First-principles data

Q: What does DFT-PBEsol give for diffusion of the interstitial H in bulk fluorite NiSi2 (remark: not checked against measurements)?
A: The migration energy is 0.41 eV.

Q: What does HISS give for Al on Ge's site next to Al on Ge's site in diamond-cubic Ge (Fd-3m) (net spin 0 μB at charge 0 and 1 μB at charge -1) (remark: a lower electronic state was found; the pair isn't bound at some charges; such values missed their lab check)?
A: The emission linewidth at 0 K for electron capture by the 0 charge state is 0.22 eV.

Q: What does harmonic transition-state theory on r2SCAN+rVV10//rev-vdW-DF2 give for the reaction Ir(C2H4)2(acac)* → Ir(CH3C(O)CC(CH3)O)(C2H4)2* + H* on Ir(111) precovered with 11.2 Al per nm² (1.61 nm² cell, acac: acetylacetonate) (remark: the same calculation in rev-vdW-DF2 missed its lab check on clean surfaces' barriers; the surface itself rearranges; an adsorbed state may be short-lived; the barrier may be too high, as the path starts above the reactants' lowest state; the search may have missed a lower arrangement of the layer; may be too fast, as any rise to the separated fragments isn't counted)?
A: The lg(k_fwd/s⁻¹) at 200 °C is -4.3, the lg(k_fwd/s⁻¹) at 300 °C is -1.0 and the lg(k_fwd/s⁻¹) at 400 °C is 1.3.

Task: estimate the rev-vdW-DF2 on r2SCAN+rVV10 geometries result for one H2 molecule in Zr2Al2O7 with an amorphous structure (at one cell's bottleneck, in a ring of 2 Al, 3 Zr and 5 O atoms, centred 1.23 Å from the nearest atom of the undisturbed glass, closest contact H to O 1.71 Å) (remark: not checked against measurements; a learned potential made the glass; bonds of the glass change; for the intact gas, which may also react with the glass; one of the path's saddles is unconfirmed, so the barrier may be too low; a lower path may be missing).
Answer: bottleneck energy of the easiest permeation path through the glass, relative to the permeant in vacuum 2.38 eV and diffusion barrier (highest point on the lowest-barrier path through the glass, relative to the lowest-energy site) 1.91 eV

Q: What does PBEsol ΔSCF on r2SCAN+rVV10 geometries give for a C atom (bonded to 3 H and Si; one of 3 alike) of intact adsorbed SiMe3Cl on fluorinated w-ZnO(10-10), 11.9 F nm⁻² (coverage 0.75 per nm²) (remark: its lab check passed, but had no case like this; the surface is metastable, as it has a lower form; at best metastable, as a reacted form is lower; a bond of the surface opens)?
A: The C 1s core-level binding energy (CLBE, from the surface's pre-adsorption vacuum level, aligned to one measured peak) is 290.63 eV.

Q: What does PW6B95-D3(BJ)//ωB97X-D3(BJ) give for the ligand redistribution Nb(CH3O)5(g) + AlCl3(g) → Nb(CH3O)4Cl(g) + Al(CH3O)Cl2(g) (remark: not checked against measurements)?
A: The molar reaction enthalpy Δ_rH at T = 298 K is -23.5 kJ/mol.

Task: estimate the PBEsol on HSE06 geometries result for an O vacancy (charge +2; 4.8 Å into the amorphous HfO2 from the SiO2/HfO2 interface nearest the channel's upper face; nearest its centre are O at 1.7 Å, Hf at 1.9 Å and O at 2.3 Å) in a stack of HfO2/SiO2 bilayer on (110) silicon (remark: atoms' shifts narrowly missed their lab check; one small model of the interface; includes a wider rearrangement of the stack).
Answer: defect-induced initial-state ΔE_B(Hf 4f) for one atom at a distance of 2.6 Å from the defect center -0.04 eV, defect-induced initial-state ΔE_B(O 1s) for one atom at a distance of 2.7 Å from the defect center 0.06 eV, defect-induced initial-state ΔE_B(O 1s) for one atom at a distance of 2.8 Å from the defect center 0.41 eV, defect-induced initial-state ΔE_B(O 1s) for one atom at a distance of 3.0 Å from the defect center 0.23 eV, defect-induced initial-state O 1s binding-energy shift for one atom 3.1 Å from the defect center (lower-valued of 2 site types at that distance) 0.07 eV and change in O 1s binding energy on introducing the defect (initial-state model, single atom, higher in value of 2 kinds of site 3.1 Å from the defect centre) 0.15 eV

Q: What does r2SCAN on HSE06 geometries give for a V_O-W_Hf pair in HZO (#7) (polar orthorhombic phase, Hf and Zr in alternate (001) planes, charge +3, spin 1/2, on the O site with 2 Hf and 2 Zr at a mean 2.19 Å, about C1 symmetry, nucleus: O with 1 W at 1.98 Å and 2 Zr at 2.08 to 2.21 Å, 1.98 Å from the atom with the most spin) (remark: the sign means little, as η is near 1)?
A: The nuclear quadrupole coupling constant of ¹⁷O is 2.58 MHz.

Task: estimate the HSE06 ΔSCF on r2SCAN+rVV10 geometries result for a Si atom (bonded to 3 Cl and Si) of intact adsorbed Si2Cl6 on (0001) face of beta-Si3N4 bearing 6.0 OH and 6.0 NH species per square nanometre (coverage 0.67 per nm²) (remark: not checked against measurements; the surface is metastable, as it has a lower form; partly dissociated, with a bond stretched by over 18%; a bond of the surface opens).
Answer: ΔBE(Si 2p3/2) vs. Si bonded to 3 Cl and Si in Si2Cl6(g) -1.09 eV

Task: estimate the r2SCAN on HSE06 geometries result for a Si_Al center in theta-aluminum oxide (#12) (charge 0, spin 1/2, on the Al site with 4 O at a mean 1.77 Å, about C1 symmetry, nucleus: Si with 4 O at 1.69 to 1.75 Å, part of the defect and with the most spin) (remark: this charge is never the stable one).
Answer: spin-up minus spin-down electron count in the atom's Voronoi cell 0.369 electrons

Task: estimate the r2SCAN+rVV10 result for the reaction H* + H* → H2(g) (recombinative desorption) at two bonded surface atoms (In-H and As-H) on otherwise clean GaAs(110) (1.35 nm² cell).
Answer: ZPE contribution to the activation energy -0.08 eV and ZPE(separated products) − ZPE(initial state) -0.09 eV

Q: What does DFT (r2SCAN) give for an O vacancy–N complex in the interface region of Al2O3 on the Ga-terminated (001) surface of GaAs (0.1 Å into the amorphous Al2O3 from interface 1, the upper cation-terminated (001) face of GaAs against Al2O3) (remark: one site in one model; one charge is only metastable; the same calculation in HSE06 missed its lab check)?
A: The E_t − E_v (0/-1), GaAs is -0.09 eV.

Task: estimate the RPBE + harmonic transition-state theory on rescaled r2SCAN geometries and vibrations result for one oxygen atom introduced into the amorphous WN structure (mean over cells, no tunneling) (remark: not checked against measurements; one hop may have a higher saddle; an unconverged hop may be higher; mostly host atoms move at a saddle, so the prefactor is poor; leaves out a cell with no converged saddle; for H in metallic glasses such barriers are mostly above the measured ones; a learned potential made the glass; may be off by several orders of magnitude).
Answer: log10 diff. coeff. (m²/s) at 25 °C -46.5, log10 diff. coeff. (m²/s) at 100 °C -38.5 and log10 diff. coeff. (m²/s) at 400 °C -24.3

Task: estimate the DFT (r2SCAN) result for a Zr_La-F_O pair in A-lanthana (charge +2, on the O site with 6 La at 2.73 Å, atom: F with 5 La at 2.65 to 2.89 Å, 6 O at 2.96 to 3.18 Å and 1 Zr at 3.19 Å, part of the defect).
Answer: ground-state Bader charge of F -0.86 e

Q: What does r2SCAN+rVV10 give for ZrCl4 on 4H-SiC(000-1) terminated by one H atom per surface C atom (coverage 1.02 per nm², intact)?
A: The slab deformation energy is 0.00 eV, the adsorbate strain energy (distortion/interaction analysis) is 0.00 eV, the interaction term of the adsorption energy, with adsorbate and surface in their deformed geometries is -0.39 eV, the adsorption energy contribution from nonlocal vdW correlation is -0.31 eV, the ZPE change on adsorption is 0.01 eV and the highest normal-mode wavenumber of the adsorbate in the harmonic approximation is 425 1/cm.

Q: What does DFT (r2SCAN) give for a near-interface Ga dangling bond backed by three N, SiO2 on the polar faces of Al0.25Ga0.75N (0.6 Å into the Al0.25Ga0.75N from interface 1, the metal face, (0001), of Al0.25Ga0.75N against SiO2, total charge 0, reaction: Ga-F + H2O → Ga-OH + HF) (remark: one path at one site in one model; only H's modes are counted, with one too many at the saddle; not checked against measurements)?
A: The ZPE(TS) − ZPE(initial state), H isotope is -0.038 eV, the zero-point energy correction to the forward activation energy, with deuterium is -0.027 eV, the change in reverse barrier height due to zero-point energy, H case is -0.013 eV, the ZPE correction to the reverse activation energy (D) is -0.009 eV, the ΔZPE of reaction for H is -0.024 eV and the ΔZPE of reaction for D is -0.017 eV.

Task: estimate the rev-vdW-DF2//r2SCAN+rVV10 result for W(CO)6 adsorbed on aminated monoclinic HfO2 (001) with surface densities of 3.8 bridging NH2 and 3.8 bridging OH per nm² (coverage 0.95 per nm², intact) (remark: not checked against measurements; the surface is metastable, as it has a lower form; at best metastable, as a reacted form is lower in r2SCAN+rVV10).
Answer: E_ad (negative values indicate attraction to the surface) -0.44 eV

Q: What does transition-state theory on r2SCAN+rVV10 give for one H2O molecule in As2Se3 with an amorphous structure (at one cell's bottleneck, centred 2.43 Å from the nearest atom of the undisturbed glass, closest contact H to Se 2.66 Å) (remark: not checked against measurements; a learned potential made the glass; a lower path may be missing; uncertain by an order of magnitude or more; a real film may be far more permeable)?
A: The log₁₀[P/(mol m⁻¹ s⁻¹ Pa⁻¹)] (that cell, dilute gas, 200 °C) is -16.2 and the log₁₀[P/(mol m⁻¹ s⁻¹ Pa⁻¹)] (that cell, dilute gas, 400 °C) is -15.8.

Task: estimate the harmonic transition-state theory on r2SCAN+rVV10//rev-vdW-DF2 result for the Cl-elimination step cyclo[C(CH2CH3)(SiCl)CHCHCHCH]* → cyclo[C(CH2CH3)(Si)CHCHCHCH]* + Cl* on a CoSi2(110) slab with Co/Si termination (remark: the same calculation in rev-vdW-DF2 missed its lab check on barriers).
Answer: lg(k_fwd/s⁻¹) at 200 °C 7.4, lg(k_fwd/s⁻¹) at 300 °C 8.5, lg(k_fwd/s⁻¹) at 400 °C 9.3 and log10 of the reverse rate coefficient in s⁻¹ per surface site at 300 °C, for unit coverages of the reacting species 7.1

Q: What does DFT (r2SCAN) give for V on Al's site in Ti2AlC (P63/mmc) (remark: not checked against measurements)?
A: The V impurity formation energy, referenced to bulk V and bulk Al is 1.75 eV.

Task: estimate the LAK on r2SCAN geometries result for an O atom (bonded to 2 In, 1 Ga and 1 Zn; 3.97 Å from the defect) at an O vacancy holding two H (charge 0; as two H on metals; the missing O was bonded to 1 Ga and 3 Zn; nearest metals Zn at 1.9 Å, Zn at 2.0 Å, Zn at 2.5 Å, Ga at 3.2 Å and Zn at 3.3 Å) in non-crystalline In–Ga–Zn oxide with [In]:[Ga]:[Zn] = 2:1:3 (remark: such values missed their lab check; a learned potential made the glass).
Answer: ¹⁷O quadrupole coupling constant (C_Q) 2.71 MHz

Q: What does ωB97M-V//ωB97X-D3(BJ) give for gaseous Cr(CO)4(SMe2) (name: tetracarbonyl(dimethyl sulfide)chromium) (remark: not checked against measurements; the double hybrid and the other functionals disagree)?
A: The IE_v is 7.07 eV.

Task: estimate the r2SCAN + transition-state theory with a kT/h prefactor result for an O vacancy near the interface of orthorhombic HfO2(100) on amorphous SiO2 (0.3 Å into the orthorhombic HfO2 from interface 2, total charge +1, reaction: H in the O vacancy → the vacancy + H on a nearby anion) (remark: one path at one site in one model; not checked against measurements).
Answer: log10 of the zero-point-energy-corrected forward reaction frequency in Hz (s⁻¹) at 125 °C -14.7, log10 of the zero-point-energy-corrected forward reaction frequency in Hz (s⁻¹) at 400 °C -3.2, log10 k_r (s⁻¹, ZPE-corrected, T = 125 °C) 0.3 and log10 k_r (s⁻¹, ZPE-corrected, T = 400 °C) 5.7

Q: What does r2SCAN+rVV10 give for a 6-layer stack of BN in Ab Ca Ab Bc Ca Ab stacking (sites lettered from the bottom, anions in capitals)?
A: The interlayer distance between the facing atomic planes of layers 1 and 2 from the bottom is 3.274 angstrom, the interlayer distance between the facing atomic planes of layers 2 and 3 from the bottom is 3.261 angstrom, the interlayer distance between the facing atomic planes of layers 3 and 4 from the bottom is 3.261 angstrom, the interlayer distance between the facing atomic planes of layers 4 and 5 from the bottom is 3.263 angstrom and the interlayer distance between the facing atomic planes of layers 5 and 6 from the bottom is 3.277 angstrom.

Q: What does DFT (r2SCAN) give for the H-doped Σ13 (510)[001] symmetric tilt grain boundary of bcc W (1.3 solute atoms per nm²) (remark: this method missed its lab check)?
A: The minimum segregation energy over all sites, relative to the most stable bulk W site (negative if bound) is -1.24 eV.

Task: estimate the TASK on r2SCAN geometries result for GaAlAs2 (P-4m2) with C on 6.25% of the Ga sites (6.8×10²⁰ cm⁻³) (ordered alloy, periodic array of neutral dopants, at the undoped r2SCAN lattice, no spin-orbit coupling) (remark: not checked against measurements).
Answer: undoped-host Γ-valley offset E_Γ − E_c 0.160 eV and Γ→M conduction valley energy at fraction 0.94 relative to the conduction band edge (undoped host) 0.352 eV

Task: estimate the hybrid DFT (HSE06) result for a Tc_Zr center in monoclinic zirconium dioxide (#14) (charge +1, spin 1, about C1 symmetry, nucleus: Zr with 7 O at 2.04 to 2.28 Å, 3.43 Å from the atom with the most spin) (remark: not checked against measurements).
Answer: e²qQ/h (⁹¹Zr) -23.9 MHz and η 0.20

Q: What does optB88-vdW//rev-vdW-DF2 give for the dissociation of adsorbed SiH3CH3 into adsorbed SiH2CH3 and H on CO-precovered Ni/Si-terminated NiSi(111) (8.6 CO/nm²) (1.16 nm² cell) (remark: the same calculation in rev-vdW-DF2 missed its lab check on clean surfaces' barriers; the surface itself rearranges; the layer rearranges into a higher form than its reference, and a lower one may exist)?
A: The reverse activation energy relative to the separately adsorbed products is 1.31 eV.

Q: What does DLPNO-CCSD(T)/CBS//B3LYP-D4 plus ωB97M-V/SMD solvation give for NH2O⁻ attack on SiH2(SiH3)-H (a cluster representing silicon) with Si–H cleavage in water (3 further explicit waters, etchant at 1 mol/L, associative path) (remark: this method missed its lab check; the change with temperature is unreliable)?
A: The log10(k_Eyring/s⁻¹) per bond at 80 °C with 1 mol/L etchant is -0.1.

Q: What does PBEsol on HSE06 geometries give for a H_i-V_Ge pair in alpha-quartz germania (#152) (charge 0, spin 1/2, about C1 symmetry, nucleus: H with 1 O at 0.97 Å, part of the defect, 2.2 Å from the atom with the most spin)?
A: The ¹H isotropic hyperfine coupling constant is 0.03 MHz, the axial component b of the ¹H hyperfine tensor (with A∥ = a + 2b) is 4.80 MHz and the spin-up minus spin-down electron count in the atom's Voronoi cell is -0.001 electrons.

Task: estimate the DFT (r2SCAN) result for interstitial H near the orthorhombic Hf0.5Zr0.5O2(100)/amorphous Al2O3 interface (5.4 Å into the amorphous Al2O3 from interface 2, bonded to 1 O at charge +1, bonded to 2 Al at charge -1) (remark: one site in one model; its depth differs with its charge; the same calculation in HSE06 missed its lab check).
Answer: effective correlation energy U_eff at charge state 0 -3.04 eV

Q: What does HSE06 on r2SCAN geometries give for an O atom (bonded to 1 In, 2 Ga and 1 Zn; 2.37 Å from the defect) at an O vacancy (charge +2; the missing O was bonded to 1 In, 2 Ga and 1 Zn; nearest metals Ga at 1.9 Å, Zn at 2.2 Å, In at 2.3 Å, Ga at 2.4 Å and Ga at 3.5 Å) in non-crystalline In–Ga–Zn oxide with [In]:[Ga]:[Zn] = 1:4:1 (remark: such values missed their lab check; a learned potential made the glass; includes a lasting rearrangement of the glass)?
A: The ¹⁷O quadrupole coupling constant (C_Q) is 3.19 MHz.